Q: What does r2SCAN shifted to the HSE06 gap give for KAsSeO6 in P312?
A: The RI at 589 nm (polarization ⊥ c) is 1.81 and the refractive index n in the crystallographic c direction at λ = 589 nm is 1.72.

Q: What does r2SCAN shifted to the HSE06 gap give for SrMnPu₂N₄ in Cmcm, orthorhombic?
A: The refractive index n_a at 589 nm is 3.54, the n (E ∥ b, λ = 589 nm) is 3.53 and the refractive index n in the crystallographic c direction at λ = 589 nm is 3.53.

Task: estimate the r2SCAN+rVV10 shifted to the HSE06 gap result for C₂₂H₂₈Ag₂N₄O₁₀S₂ in P-1, triclinic.
Answer: principal refractive index at 589 nm (33° from a) 1.58, 589 nm refractive index along an indicatrix axis inclined at 37° to b 1.82 and refractive index (589 nm, 43° from c) 2.00

Q: What does r2SCAN+rVV10 shifted to the HSE06 gap give for Tl₂NbCl₆ in I4/mmm, tetragonal?
A: The RI at 589 nm (polarization ⊥ c) is 2.09 and the refractive index n in the crystallographic c direction at λ = 589 nm is 2.19.